Computed values

We ran r²SCAN on Na<sub>2</sub>CdSnCl<sub>6</sub> (R3, no. 146) and found that its harmonic mean of the directional hole effective masses is 1.679 mₑ.
When CdHg3Zn2S6 (P3m1) is calculated with r²SCAN, the harmonic mean of the directional hole effective masses is 0.269 mₑ.
When KGaH<sub>2</sub> (Cmcm, no. 63) is calculated with PBEsol (remark: doubtful), the harmonic mean of the directional hole effective masses is 0.292 mₑ.
When Cu2O3 (Fdd2) is calculated with mBJ, the harmonic mean of the directional hole effective masses is 2.479 mₑ.
When ScZnAlO4 (R3m) is calculated with PBEsol (remark: doubtful), the harmonic mean of the directional hole effective masses is 1.763 mₑ.
We ran HSE03 on Sr2CaZr3N6 (C2/m) and found that its harmonic mean of the directional hole effective masses is 0.410 mₑ, its G<sub>H</sub> is 121.1 GPa, its isotropic Young's modulus in the Voigt–Reuss–Hill (VRH) scheme is 292.8 GPa, its highest Γ-point phonon frequency of the simulation cell is 613.4 cm^-1, its formation energy referenced to the R-3m phases of CaZrN<sub>2</sub> and SrZrN<sub>2</sub> is 12.67 meV atom⁻¹ and its Poisson's ratio (Hill) is 0.209.
When Ca2YAgSe4 (P2/m) is calculated with PBEsol, the harmonic mean of the directional hole effective masses is 0.492 mₑ, the G<sub>H</sub> is 28.55 GPa, the isotropic Young's modulus in the Voigt–Reuss–Hill (VRH) scheme is 73.99 GPa, the Poisson's ratio (Hill) is 0.296, the longitudinal acoustic velocity (polycrystalline average) is 4.396 km/s and the shear sound speed (polycrystalline) is 2.367 km/s.
When CaMgTl<sub>2</sub>Br<sub>6</sub> (R-3, no. 148) is calculated with PBEsol, the harmonic mean of the directional hole effective masses is 3.640 mₑ, the G<sub>H</sub> is 7.83 GPa, the isotropic Young's modulus in the Voigt–Reuss–Hill (VRH) scheme is 21.13 GPa, the elastic constant C<sub>11</sub> is 39.08 GPa, the elastic constant C<sub>12</sub> is 24.29 GPa and the elastic constant C<sub>13</sub> is 16.45 GPa.